Computed values

When the reaction Ir(CH2CHCH2)(CO)3* + O* → Ir(CH2CHCH2)(CO)2* + CO2* on Ir(111) is calculated with harmonic transition-state theory on r²SCAN+rVV10//rev-vdW-DF2 (remark: the same calculation in rev-vdW-DF2 missed its lab check on barriers; a bond is so stretched that an adsorbate may be little more than its pieces; a ligand is bound by another atom than usual; a lower path, on which other bonds change too, may exist; only an estimate, as no saddle converged; further bonds break past the saddle), the log10 of the forward rate constant in s⁻¹ (200 °C, per site at unit coverages) is 0.1, the log10 of the forward rate constant in s⁻¹ (300 °C, per site at unit coverages) is 2.3 and the log10 of the forward rate constant in s⁻¹ (400 °C, per site at unit coverages) is 3.9. When MoHF<sub>4</sub>* dissociation to MoF<sub>4</sub>* + H* at the (110) surface of molybdenum is calculated with harmonic transition-state theory on rev-vdW-DF2 (remark: this method missed its lab check on barriers), the log10 of the forward rate constant in s⁻¹ (200 °C) is 12.2, the log10 of the forward rate constant in s⁻¹ (300 °C) is 12.2, the log10 of the forward rate constant in s⁻¹ (400 °C) is 12.3 and the log10 of the backward rate constant in s⁻¹ (300 °C, per site at unit coverages) is 7.6. We ran harmonic transition-state theory on r²SCAN+rVV10//rev-vdW-DF2 on the surface reaction TaF* + H* → Ta* + HF* on the Al-terminated Al<sub>3</sub>Ta(110) surface (remark: the same calculation in rev-vdW-DF2 missed its lab check on barriers; the saddle is only one stage's, and another may be higher; DFT didn't follow the whole path) and found that its log10 of the forward rate constant in s⁻¹ (200 °C, per site at unit coverages) is -11.4, its log10 of the forward rate constant in s⁻¹ (300 °C, per site at unit coverages) is -6.9, its log10 of the forward rate constant in s⁻¹ (400 °C, per site at unit coverages) is -3.8 and its log10 of the backward rate constant in s⁻¹ (300 °C, per site at unit coverages) is 12.2. We ran harmonic transition-state theory on r²SCAN+rVV10//rev-vdW-DF2 on SiH<sub>2</sub>CH<sub>2</sub>CHCH<sub>2</sub>* → CH<sub>2</sub>CHCH<sub>2</sub>* + SiH<sub>2</sub>* on Si-terminated RhSi(011) (MnP-type, b < a < c) (remark: the same calculation in rev-vdW-DF2 missed its lab check on barriers; no saddle, as the path falls straight to the products) and found that its log10 of the forward rate constant in s⁻¹ (200 °C) is 8.5, its log10 of the forward rate constant in s⁻¹ (300 °C) is 9.5, its log10 of the forward rate constant in s⁻¹ (400 °C) is 10.2 and its log10 of the backward rate constant in s⁻¹ (300 °C, per site at unit coverages) is 9.0. When the reaction Rh(C2H5)(PF3)2* → Rh(PF3)2* + C2H5* on Rh(111) is calculated with harmonic transition-state theory on rev-vdW-DF2 (remark: this method missed its lab check on barriers), the log10 of the forward rate constant in s⁻¹ (200 °C) is 8.5, the log10 of the forward rate constant in s⁻¹ (300 °C) is 9.2, the log10 of the forward rate constant in s⁻¹ (400 °C) is 9.8 and the log10 of the backward rate constant in s⁻¹ (300 °C, per site at unit coverages) is 9.4. When the reaction Ir(acac)(CO)* → Ir(acac)* + CO* on Si-terminated IrSi(011) (axes b < a < c) (acac: acetylacetonate) is calculated with harmonic transition-state theory on rev-vdW-DF2 (remark: this method missed its lab check on barriers; the barrier may be far too high, as the path may not begin at the reactant's lowest pose), the log10 of the forward rate constant in s⁻¹ (200 °C) is -6.2, the log10 of the forward rate constant in s⁻¹ (300 °C) is -2.5, the log10 of the forward rate constant in s⁻¹ (400 °C) is 0.0 and the log10 of the backward rate constant in s⁻¹ (300 °C, per site at unit coverages) is 5.5. When the reaction Ti(NH2)I3* → TiI3* + NH2* on N/Ti-terminated TiN(100) is calculated with harmonic transition-state theory on r²SCAN+rVV10//rev-vdW-DF2 (remark: the same calculation in rev-vdW-DF2 missed its lab check on barriers), the log10 of the forward rate constant in s⁻¹ (200 °C) is -3.6, the log10 of the forward rate constant in s⁻¹ (300 °C) is -0.6, the log10 of the forward rate constant in s⁻¹ (400 °C) is 1.5 and the log10 of the backward rate constant in s⁻¹ (300 °C, per site at unit coverages) is 10.4. We ran harmonic transition-state theory on r²SCAN+rVV10//rev-vdW-DF2 on AlHI<sub>2</sub>* dissociation to AlHI* + I* at the (111) surface of copper (remark: the same calculation in rev-vdW-DF2 missed its lab check on barriers) and found that its log10 of the forward rate constant in s⁻¹ (200 °C) is 12.0, its log10 of the forward rate constant in s⁻¹ (300 °C) is 12.1, its log10 of the forward rate constant in s⁻¹ (400 °C) is 12.1 and its log10 of the reaction probability per collision from the gas (300 °C) is 0.0. We ran harmonic transition-state theory on RPBE//rev-vdW-DF2 on the reaction AlH3(N(CH3)3)* → AlH2(N(CH3)3)* + H* on Al-terminated RuAl(100) precovered with 1.9 tmm per nm² (1.07 nm² cell, tmm: trimethylenemethane) (remark: may be too fast, as any rise to the separated fragments isn't counted) and found that its log10 of the forward rate constant in s⁻¹ (200 °C) is 2.0, its log10 of the forward rate constant in s⁻¹ (300 °C) is 3.9, its log10 of the forward rate constant in s⁻¹ (400 °C) is 5.3 and its log10 of the reaction probability per collision from the gas (300 °C, if the layer doesn't block it) is -5.7. We ran harmonic transition-state theory on optB88-vdW//rev-vdW-DF2 on the reaction SiH3SiHSiH3* → SiH3SiH* + SiH3* on Co/Si-terminated CoSi(100) (remark: the same calculation in rev-vdW-DF2 missed its lab check on barriers) and found that its log10 of the forward rate constant in s⁻¹ (200 °C) is 2.7, its log10 of the forward rate constant in s⁻¹ (300 °C) is 4.5, its log10 of the forward rate constant in s⁻¹ (400 °C) is 5.8 and its log10 of the backward rate constant in s⁻¹ (300 °C, per site at unit coverages) is 8.5. We ran harmonic transition-state theory on RPBE//rev-vdW-DF2 on WO(C<sub>2</sub>H<sub>4</sub>)F<sub>3</sub>* dissociation into WOF<sub>3</sub>* and C<sub>2</sub>H<sub>4</sub>* on W(110) and found that its log10 of the forward rate constant in s⁻¹ (200 °C) is 9.0, its log10 of the forward rate constant in s⁻¹ (300 °C) is 9.8, its log10 of the forward rate constant in s⁻¹ (400 °C) is 10.4 and its log10 of the backward rate constant in s⁻¹ (300 °C, per site at unit coverages) is 1.2. We ran harmonic transition-state theory on optB88-vdW//rev-vdW-DF2 on the reaction Cu(hfac)* → Cu* + hfac* on Al-terminated θ-CuAl2(001) (hfac: hexafluoroacetylacetonate) (remark: the same calculation in rev-vdW-DF2 missed its lab check on barriers; the surface itself rearranges; an earlier saddle may be higher) and found that its log10 of the forward rate constant in s⁻¹ (200 °C) is 10.2, its log10 of the forward rate constant in s⁻¹ (300 °C) is 10.5, its log10 of the forward rate constant in s⁻¹ (400 °C) is 10.7 and its log10 of the backward rate constant in s⁻¹ (300 °C, per site at unit coverages) is 7.4. When CH<sub>3</sub>CHCHCH<sub>2</sub>* dissociation to CH<sub>2</sub>CHCHCH<sub>2</sub>* + H* at the (10-11) surface of ruthenium is calculated with harmonic transition-state theory on r²SCAN+rVV10//rev-vdW-DF2 (remark: the same calculation in rev-vdW-DF2 missed its lab check on barriers), the log10 of the forward rate constant in s⁻¹ (200 °C) is 11.0, the log10 of the forward rate constant in s⁻¹ (300 °C) is 11.3, the log10 of the forward rate constant in s⁻¹ (400 °C) is 11.6 and the log10 of the backward rate constant in s⁻¹ (300 °C, per site at unit coverages) is 5.5. When the reaction ring-C6* → chain-C6* on Al/Rh-terminated RhAl(110) (chain-C6: a chain of bare carbon atoms, ring-C6: a ring of bare carbon atoms) is calculated with harmonic transition-state theory on r²SCAN+rVV10//rev-vdW-DF2 (remark: the same calculation in rev-vdW-DF2 missed its lab check on barriers), the log10 of the forward rate constant in s⁻¹ (200 °C) is 9.4, the log10 of the forward rate constant in s⁻¹ (300 °C) is 10.1, the log10 of the forward rate constant in s⁻¹ (400 °C) is 10.6 and the log10 of the backward rate constant in s⁻¹ (300 °C) is -6.7. We ran harmonic transition-state theory on r²SCAN+rVV10//rev-vdW-DF2 on MoF<sub>2</sub>(ad) → MoF(ad) + F(ad) on β-Mo<sub>2</sub>N(001) (Mo/N-terminated) (remark: the same calculation in rev-vdW-DF2 missed its lab check on barriers) and found that its log10 of the forward rate constant in s⁻¹ (200 °C) is 5.7, its log10 of the forward rate constant in s⁻¹ (300 °C) is 7.1, its log10 of the forward rate constant in s⁻¹ (400 °C) is 8.1 and its log10 of the backward rate constant in s⁻¹ (300 °C, per site at unit coverages) is 8.7. We ran harmonic transition-state theory on optB88-vdW//rev-vdW-DF2 on CH<sub>3</sub>CHC* → CH<sub>2</sub>CHC* + H* on the N-terminated ε-TaN(10-11) surface (remark: the same calculation in rev-vdW-DF2 missed its lab check on barriers) and found that its log10 of the forward rate constant in s⁻¹ (200 °C) is 5.4, its log10 of the forward rate constant in s⁻¹ (300 °C) is 6.6, its log10 of the forward rate constant in s⁻¹ (400 °C) is 7.4 and its log10 of the backward rate constant in s⁻¹ (300 °C, per site at unit coverages) is 0.8. We ran harmonic transition-state theory on r²SCAN+rVV10//rev-vdW-DF2 on acac(ads) + HCOOH(ads) → Hacac(ads) + HCOO(ads) on Ni(111) (Hacac: acetylacetone (enol), acac: acetylacetonate) (remark: the same calculation in rev-vdW-DF2 missed its lab check on barriers) and found that its log10 of the forward rate constant in s⁻¹ (200 °C, per site at unit coverages) is 13.0, its log10 of the forward rate constant in s⁻¹ (300 °C, per site at unit coverages) is 13.1, its log10 of the forward rate constant in s⁻¹ (400 °C, per site at unit coverages) is 13.1 and its log10 of the backward rate constant in s⁻¹ (300 °C, per site at unit coverages) is 11.0. We ran harmonic transition-state theory on optB88-vdW//rev-vdW-DF2 on SiHF* ⟶ SiF* + H* at the Si-terminated (011) facet of PtSi (lattice constants b < a < c) (remark: the same calculation in rev-vdW-DF2 missed its lab check on barriers; the barrier may be too low, as DFT didn't follow the whole path) and found that its log10 of the forward rate constant in s⁻¹ (200 °C) is 8.0, its log10 of the forward rate constant in s⁻¹ (300 °C) is 8.9, its log10 of the forward rate constant in s⁻¹ (400 °C) is 9.5 and its log10 of the backward rate constant in s⁻¹ (300 °C, per site at unit coverages) is 5.6. When the reaction Co(EtCp)* + H* → Co* + EtCpH* on Si-terminated CoSi2(111) (EtCpH: 1-ethylcyclopentadiene) is calculated with harmonic transition-state theory on r²SCAN+rVV10//rev-vdW-DF2 (remark: the same calculation in rev-vdW-DF2 missed its lab check on barriers; the saddle is only one stage's, and another may be higher; DFT didn't follow the whole path; the saddle is mainly another motion than the bond's breaking), the log10 of the forward rate constant in s⁻¹ (200 °C, per site at unit coverages) is -12.3, the log10 of the forward rate constant in s⁻¹ (300 °C, per site at unit coverages) is -7.9, the log10 of the forward rate constant in s⁻¹ (400 °C, per site at unit coverages) is -4.8 and the log10 of the backward rate constant in s⁻¹ (300 °C, per site at unit coverages) is 2.4. When H atom transfer from adsorbed HCN to the Si-terminated TaSi<sub>2</sub>(10-12) surface, leaving CN* is calculated with harmonic transition-state theory on rev-vdW-DF2 (remark: this method missed its lab check on barriers; the surface itself rearranges), the log10 of the forward rate constant in s⁻¹ (200 °C) is 3.6, the log10 of the forward rate constant in s⁻¹ (300 °C) is 5.4, the log10 of the forward rate constant in s⁻¹ (400 °C) is 6.7, the log10 of the backward rate constant in s⁻¹ (300 °C, per site at unit coverages) is 7.4 and the log10 of the reaction probability per collision from the gas (300 °C) is 0.0. When the reaction MoH2(cyclo[CCHCHCHCH])(Cp)* → MoH2(Cp)* + cyclo[CCHCHCHCH]* on Si-terminated tetragonal MoSi2(112) is calculated with harmonic transition-state theory on optB88-vdW//rev-vdW-DF2 (remark: the same calculation in rev-vdW-DF2 missed its lab check on barriers; the barrier may be far too high, as the path may not begin at the reactant's lowest pose; an earlier saddle may be higher; no saddle, and the path may rise further), the log10 of the forward rate constant in s⁻¹ (200 °C) is 2.6, the log10 of the forward rate constant in s⁻¹ (300 °C) is 4.6, the log10 of the forward rate constant in s⁻¹ (400 °C) is 6.0 and the log10 of the backward rate constant in s⁻¹ (300 °C, per site at unit coverages) is 2.7. When the reaction H<sub>2</sub>* + I* → HI* + H* on Al-terminated Al<sub>3</sub>Ti(110) is calculated with harmonic transition-state theory on r²SCAN+rVV10//rev-vdW-DF2 (remark: the same calculation in rev-vdW-DF2 missed its lab check on barriers), the log10 of the forward rate constant in s⁻¹ (200 °C, per site at unit coverages) is -5.3, the log10 of the forward rate constant in s⁻¹ (300 °C, per site at unit coverages) is -2.7, the log10 of the forward rate constant in s⁻¹ (400 °C, per site at unit coverages) is -0.8 and the log10 of the backward rate constant in s⁻¹ (300 °C, per site at unit coverages) is 10.7. When the reaction CH2CHCO* → CHCHCO* + H* on Co(0001) is calculated with harmonic transition-state theory on optB88-vdW//rev-vdW-DF2 (remark: the same calculation in rev-vdW-DF2 missed its lab check on barriers), the log10 of the forward rate constant in s⁻¹ (200 °C) is 9.6, the log10 of the forward rate constant in s⁻¹ (300 °C) is 10.3, the log10 of the forward rate constant in s⁻¹ (400 °C) is 10.7 and the log10 of the backward rate constant in s⁻¹ (300 °C, per site at unit coverages) is 8.5. When the reaction (Cp)* → cyclo[CCHCHCHCH]* + H* on Si-terminated TiSi(210) (axes b < c < a) is calculated with harmonic transition-state theory on optB88-vdW//rev-vdW-DF2 (remark: the same calculation in rev-vdW-DF2 missed its lab check on barriers), the log10 of the forward rate constant in s⁻¹ (200 °C) is -2.0, the log10 of the forward rate constant in s⁻¹ (300 °C) is 0.5, the log10 of the forward rate constant in s⁻¹ (400 °C) is 2.4 and the log10 of the backward rate constant in s⁻¹ (300 °C, per site at unit coverages) is 0.6. We ran harmonic transition-state theory on RPBE//rev-vdW-DF2 on the reaction Co(Cp)* + H* → Co* + CpH* on Al/Co-terminated CoAl(110) (remark: may include the slab's own magnetism; the saddle is only one stage's, and another may be higher; the barrier may be too low, as DFT didn't follow the whole path; DFT didn't follow the whole path) and found that its log10 of the forward rate constant in s⁻¹ (200 °C, per site at unit coverages) is -11.0, its log10 of the forward rate constant in s⁻¹ (300 °C, per site at unit coverages) is -7.0 and its log10 of the forward rate constant in s⁻¹ (400 °C, per site at unit coverages) is -4.1. We ran harmonic transition-state theory on r²SCAN+rVV10//rev-vdW-DF2 on the reaction Al(CH3)3* → Al(CH3)2* + CH3* on Al/Ni-terminated NiAl(110) precovered with 1.8 (Cp) per nm² (supercell area of 1.64 nm²) (remark: the same calculation in rev-vdW-DF2 missed its lab check on clean surfaces' barriers; may be too fast, as any rise to the separated fragments isn't counted) and found that its log10 of the forward rate constant in s⁻¹ (200 °C) is 12.7, its log10 of the forward rate constant in s⁻¹ (300 °C) is 12.6, its log10 of the forward rate constant in s⁻¹ (400 °C) is 12.6 and its log10 of the reaction probability per collision from the gas (300 °C, if the layer doesn't block it) is 0.0. We ran harmonic transition-state theory on rev-vdW-DF2 on H atom transfer from adsorbed CH<sub>3</sub>CHCHN(CH<sub>2</sub>)CH<sub>2</sub> to the Si-terminated NiSi<sub>2</sub>(111) surface, leaving CH<sub>2</sub>CHCHN(CH<sub>2</sub>)CH<sub>2</sub>* (remark: this method missed its lab check on barriers) and found that its log10 of the forward rate constant in s⁻¹ (200 °C) is 1.5, its log10 of the forward rate constant in s⁻¹ (300 °C) is 3.6, its log10 of the forward rate constant in s⁻¹ (400 °C) is 5.0 and its log10 of the backward rate constant in s⁻¹ (300 °C, per site at unit coverages) is 8.4. We ran harmonic transition-state theory on RPBE//rev-vdW-DF2 on the reaction SiH3CH3* → CH3* + SiH3* on Si-terminated NbSi2(10-12) and found that its log10 of the forward rate constant in s⁻¹ (200 °C) is -1.0, its log10 of the forward rate constant in s⁻¹ (300 °C) is 1.4, its log10 of the forward rate constant in s⁻¹ (400 °C) is 3.0, its log10 of the backward rate constant in s⁻¹ (300 °C, per site at unit coverages) is -0.8 and its log10 of the reaction probability per collision from the gas (300 °C) is -14.6. We ran harmonic transition-state theory on rev-vdW-DF2 on the surface reaction ScBr<sub>3</sub>(ads) + AlH<sub>2</sub>(ads) → AlH<sub>2</sub>Br(ads) + ScBr<sub>2</sub>(ads) on Al/Sc-terminated Al<sub>3</sub>Sc(111) (remark: this method missed its lab check on barriers) and found that its log10 of the forward rate constant in s⁻¹ (200 °C, per site at unit coverages) is -3.3, its log10 of the forward rate constant in s⁻¹ (300 °C, per site at unit coverages) is -0.5, its log10 of the forward rate constant in s⁻¹ (400 °C, per site at unit coverages) is 1.4 and its log10 of the backward rate constant in s⁻¹ (300 °C, per site at unit coverages) is 8.8. We ran harmonic transition-state theory on r²SCAN+rVV10//rev-vdW-DF2 on CH<sub>4</sub>* decomposition to CH<sub>3</sub>* + H* on the Si termination of C49-TiSi<sub>2</sub>(021) in the a < c < b cell setting (remark: the same calculation in rev-vdW-DF2 missed its lab check on barriers; the barrier may be too low, as DFT didn't follow the whole path) and found that its log10 of the forward rate constant in s⁻¹ (200 °C) is -4.7, its log10 of the forward rate constant in s⁻¹ (300 °C) is -2.3, its log10 of the forward rate constant in s⁻¹ (400 °C) is -0.5, its log10 of the backward rate constant in s⁻¹ (300 °C, per site at unit coverages) is -6.3 and its log10 of the reaction probability per collision from the gas (300 °C) is -13.8. We ran harmonic transition-state theory on rev-vdW-DF2 on the reaction TiCl* + H* → Ti* + HCl* on Al-terminated γ-TiAl(110) (remark: this method missed its lab check on barriers) and found that its log10 of the forward rate constant in s⁻¹ (200 °C, per site at unit coverages) is -13.3, its log10 of the forward rate constant in s⁻¹ (300 °C, per site at unit coverages) is -8.6, its log10 of the forward rate constant in s⁻¹ (400 °C, per site at unit coverages) is -5.3 and its log10 of the backward rate constant in s⁻¹ (300 °C, per site at unit coverages) is 12.6. When splitting of Al(CH<sub>2</sub>CHCH<sub>2</sub>)(C<sub>2</sub>H<sub>5</sub>)<sub>2</sub>* into Al(C<sub>2</sub>H<sub>5</sub>)<sub>2</sub>* + CH<sub>2</sub>CHCH<sub>2</sub>* on the mixed aluminum/iridium-terminated IrAl(110) surface is calculated with harmonic transition-state theory on r²SCAN+rVV10//rev-vdW-DF2 (remark: the same calculation in rev-vdW-DF2 missed its lab check on barriers), the log10 of the forward rate constant in s⁻¹ (200 °C) is 9.2, the log10 of the forward rate constant in s⁻¹ (300 °C) is 9.9, the log10 of the forward rate constant in s⁻¹ (400 °C) is 10.5, the log10 of the backward rate constant in s⁻¹ (300 °C, per site at unit coverages) is 5.2 and the log10 of the reaction probability per collision from the gas (300 °C) is 0.0.